We ran ωB97X-D3(BJ) on gaseous AlH3(NEtMe2)⁺ (doublet, cation of: (ethyldimethylamine)trihydridoaluminium (DMEAA)) and found that its largest H-Al-N angle is 115 degrees.